mBEEF gives a (110)-oriented surface of Pd<sub>2</sub>AgGa (No. 123) (d<sub>slab</sub> = 6.2 Å) (remark: doubtful: it includes the strain energy of another functional's geometry) a surface energy γ of 1.01 J/m2.
HSE06 hybrid DFT gives a (110)-oriented surface of FeRh<sub>5</sub>Ga<sub>4</sub> (No. 123) (d<sub>slab</sub> = 6.3 Å) (remark: doubtful: it includes the strain energy of another functional's geometry) a surface energy γ of 1.63 J/m2.
HSE06 hybrid DFT gives a (001)-oriented surface of pyrite-type ZnO<sub>2</sub> (d<sub>slab</sub> = 7.3 Å) a surface energy γ of 0.65 J/m2.
SCAN+rVV10 predicts that a (010)-oriented surface of LuH<sub>2</sub>O<sub>2</sub>Cl (No. 11) (d<sub>slab</sub> = 3.5 Å) (remark: doubtful: it includes the strain energy of another functional's geometry) has a surface energy γ of 0.52 J/m2.
PET-OMAD-S (machine-learned potential) gives the (11-20) surface of InAl3P3Sb (R3m) (4.1 Å film) a surface energy γ of 0.63 J/m2.
HSE06 hybrid DFT predicts that a (101)-oriented surface of alpha-FeSi<sub>2</sub> (d<sub>slab</sub> = 11.9 Å) (remark: doubtful: it includes the strain energy of another functional's geometry) has a surface energy γ of 1.67 J/m2.
r2SCAN meta-GGA predicts that the (010) surface of SnGeTe3 (Ima2) (18.9 Å film) (remark: doubtful: it includes the strain energy of another functional's geometry) has a surface energy γ of 0.14 J/m2.
HSE06 hybrid DFT predicts that a (110)-oriented surface of Hf<sub>2</sub>Zr<sub>3</sub>C<sub>2</sub>N<sub>3</sub> (No. 139) (d<sub>slab</sub> = 6.9 Å) (remark: doubtful: it includes the strain energy of another functional's geometry) has a surface energy γ of 1.64 J/m2.
MACE-MPA-0 (machine-learned potential) predicts that a (110)-oriented surface of Zr<sub>2</sub>VN<sub>2</sub> (No. 12) (d<sub>slab</sub> = 8.2 Å) has a surface energy γ of 2.17 J/m2.
MACE-MPA-0 (machine-learned potential) predicts that a (100)-oriented surface of Ti<sub>6</sub>CN<sub>2</sub>O<sub>3</sub> (No. 12) (d<sub>slab</sub> = 12.8 Å) has a surface energy γ of 1.23 J/m2.
r2SCAN meta-GGA predicts that the (10-11) surface of alpha-B (R-3m) (4.0 Å film) has a surface energy γ of 2.40 J/m2.
DFT (PBEsol) predicts that a (100)-oriented surface of FrAsSe<sub>3</sub> (No. 4) (d<sub>slab</sub> = 14.8 Å) has a surface energy γ of 0.28 J/m2.
r²SCAN+SOC gives a (010)-oriented surface of Mo<sub>2</sub>C (No. 58) (d<sub>slab</sub> = 10.4 Å) (remark: doubtful: it includes the strain energy of another functional's geometry) a surface energy γ of 3.11 J/m2.
rev-vdW-DF2 gives the (100) surface of HfNb2VC4 (I4/mmm) (11.1 Å film) (remark: doubtful: it includes the strain energy of another functional's geometry) a surface energy γ of 1.88 J/m2.
MACE-MPA-0 (machine-learned potential) gives a (111)-oriented surface of Mg<sub>2</sub>Sc<sub>6</sub>O (No. 225) (d<sub>slab</sub> = 20.8 Å) a surface energy γ of 1.20 J/m2.
DFT (PBEsol) gives a (010)-oriented surface of Y<sub>5</sub>TeSe<sub>5</sub> (No. 12) (d<sub>slab</sub> = 8.6 Å) a surface energy γ of 0.45 J/m2.
DFT (PBEsol) gives a (010)-oriented surface of TiNiGe (No. 62) (d<sub>slab</sub> = 7.4 Å) a surface energy γ of 2.46 J/m2.
DFT (PBEsol) gives a (11-20)-oriented surface of SrLaZn<sub>2</sub>Si<sub>2</sub> (No. 164) (d<sub>slab</sub> = 8.4 Å) a surface energy γ of 1.27 J/m2.
HSE12s gives a (010)-oriented surface of Y<sub>6</sub>N<sub>5</sub>F (No. 12) (d<sub>slab</sub> = 15.5 Å) (remark: doubtful: it includes the strain energy of another functional's geometry) a surface energy γ of 2.58 J/m2.
r2SCAN meta-GGA gives a (11-20)-oriented surface of RbScS<sub>2</sub> (No. 166) (d<sub>slab</sub> = 11.4 Å) a surface energy γ of 0.53 J/m2.
PET-OMat-S (machine-learned potential) predicts that a (0001)-oriented surface of FeRh<sub>4</sub>Si<sub>2</sub> (No. 166) (d<sub>slab</sub> = 19.9 Å) has a surface energy γ of 1.70 J/m2.
HSE06 hybrid DFT predicts that a (010)-oriented surface of SnGeBi<sub>2</sub>Se<sub>5</sub> (No. 8) (d<sub>slab</sub> = 5.8 Å) has a surface energy γ of 0.06 J/m2.
WC gives a (100)-oriented surface of Ru<sub>2</sub>PtCuAl<sub>2</sub> (No. 65) (d<sub>slab</sub> = 8.3 Å) (remark: doubtful: it includes the strain energy of another functional's geometry) a surface energy γ of 2.32 J/m2.
DFT (PBEsol) predicts that the (11-20) surface of Ti4SiC2S (P-6m2) (7.7 Å film) has a surface energy γ of 2.54 J/m2.
HISS gives a (110)-oriented surface of Hf<sub>2</sub>Nb<sub>2</sub>CN<sub>3</sub> (No. 10) (d<sub>slab</sub> = 8.0 Å) (remark: doubtful: it includes the strain energy of another functional's geometry) a surface energy γ of 2.16 J/m2.
HSE06 hybrid DFT gives a (001)-oriented surface of CrP<sub>4</sub> (No. 15) (d<sub>slab</sub> = 7.9 Å) (remark: doubtful: it includes the strain energy of another functional's geometry) a surface energy γ of 0.50 J/m2.
HSE06 hybrid DFT predicts that a (001)-oriented surface of YZr<sub>4</sub>N<sub>4</sub> (No. 87) (d<sub>slab</sub> = 6.8 Å) (remark: doubtful: it includes the strain energy of another functional's geometry) has a surface energy γ of 1.48 J/m2.
r2SCAN meta-GGA gives the (010) surface of YTaN2 (Pnma) (6.4 Å film) a surface energy γ of 2.09 J/m2.
PET-OMat-S (machine-learned potential) predicts that a (10-10)-oriented surface of Cs<sub>3</sub>Cl<sub>2</sub>Br (No. 164) (d<sub>slab</sub> = 8.6 Å) has a surface energy γ of 0.24 J/m2.
HSE06 hybrid DFT predicts that a (001)-oriented surface of Zr<sub>2</sub>CuSi<sub>4</sub> (No. 63) (d<sub>slab</sub> = 5.5 Å) (remark: doubtful: it includes the strain energy of another functional's geometry) has a surface energy γ of 1.97 J/m2.
r²SCAN+D3(BJ)-ATM predicts that a (11-20)-oriented surface of MgCd<sub>2</sub>HgTe<sub>4</sub> (No. 160) (d<sub>slab</sub> = 6.9 Å) (remark: doubtful: it includes the strain energy of another functional's geometry) has a surface energy γ of 0.37 J/m2.
HSE06 hybrid DFT gives a (010)-oriented surface of Sr<sub>3</sub>Zn<sub>2</sub>Sn<sub>4</sub> (No. 12) (d<sub>slab</sub> = 9.3 Å) (remark: doubtful: it includes the strain energy of another functional's geometry) a surface energy γ of 0.65 J/m2.